DFT results

According to r²SCAN, orthorhombic AgPbRu₂O₇ (Imma) has a shear modulus of 90 GPa and a Young's modulus of 228 GPa.

At the r²SCAN level, monoclinic Zr₄CuP₅ (P2/m) shows a bulk modulus of 112 GPa.